Calculated properties

Task: estimate the Boltzmann equation in r²SCAN result for rhombohedral GaAl7O12 [R-3].
Answer: ratio of the best direction's lattice thermal conductivity to the worst's at 600 K by the Boltzmann equation in r2SCAN 1.08, lattice thermal conductivity in its worst direction at 600 K by the Boltzmann equation in r2SCAN 8.83 W/(m K), mean width of the phonons, as a share of their frequency, at 600 K by the Boltzmann equation in r2SCAN 2.10 % and mean lattice thermal conductivity in r2SCAN at 600 K 9.07 W/(m K)